Computed values

1. Ge(100)-(2×1), with one OH and one H on each dimer, and every OH on the same side of the row, after replacing 3.1 OH per nm² by Cl, 1.28 nm² cell: r2SCAN+rVV10 number of cleaved back bonds in the supercell 0
2. β-Si3N4(10-10) with 4.5 NH2 and 4.5 NH per nm², after adsorbing 1.5 HF per nm², 1.32 nm² cell: r2SCAN+rVV10 number of cleaved back bonds in the supercell 0
3. O-adsorbed Au(111) (θ = 13.7 O/nm², initially adsorbate-free surface), 0.87 nm² cell: r2SCAN+rVV10 (remark: a rebuilt layer, which a real surface needn't reach) number of cleaved back bonds in the supercell 25